{"compound": "monoclinic barium bismuth oxide", "space_group": "C2/m, no. 12", "system": "(111) surface plane, top layer O, then O and O", "method": "r2SCAN", "Δz of surface O (positive away from the slab center) [angstrom]": -0.46}
{"compound": "L12 ThIn₃", "system": "(110) surface plane, top layer a half layer of In, then ThIn", "method": "r2SCAN", "Δz of surface In (positive away from the slab center) [angstrom]": -0.17}